First-principles data

We ran DFT (PBEsol) on La2RhAu (R3m) and found that its bulk modulus is 67 GPa. We ran PET-OMAD-S (machine-learned potential) on BaCu2AsP (I4mm) and found that its bulk modulus is 56 GPa. When PbSb2SnO6 (R3) is calculated with hybrid DFT (HSE06), the bulk modulus is 50 GPa. When RbCu3Se2 (P-3m1) is calculated with DFT (PBEsol), the bulk modulus is 19 GPa. We ran DFT (PBEsol) on NaGaSSe (I212121) and found that its bulk modulus is 32 GPa. We ran DFT (PBEsol) on CrSnO2 (P63/mmc) and found that its bulk modulus is 146 GPa. We ran PET-OMat-S (machine-learned potential) on AlB3N3P (Cm) and found that its bulk modulus is 160 GPa. We ran DFT (PBEsol) on ordered Mg0.5Cd0.25Zn0.25Se0.5S0.5 (C2) and found that its bulk modulus is 57 GPa. We ran DFT (PBEsol) on KBiF4 (P4/mmm) and found that its bulk modulus is 61 GPa. We ran GFN1-xTB (tight binding) on Si6Sn2CGe3 (Fmm2) and found that its bulk modulus is 80 GPa. We ran DFT (PBEsol) on PdNiGeSi (Pmc21) and found that its bulk modulus is 161 GPa. When Zr2VGaN (Cmc21) is calculated with PET-OMat-S (machine-learned potential), the bulk modulus is 143 GPa. We ran EAM (force field) on ZrNiAl (P63/mmc) and found that its bulk modulus is 117 GPa. We ran PET-OMat-S (machine-learned potential) on Ti6PtTe2 (P-62m) and found that its bulk modulus is 119 GPa. When Sr3Ti2SnO9 (P-3m1) is calculated with SevenNet-l3i5 (machine-learned potential), the bulk modulus is 158 GPa. When Nb5Fe (Cmmm) is calculated with DFT (PBEsol), the bulk modulus is 198 GPa.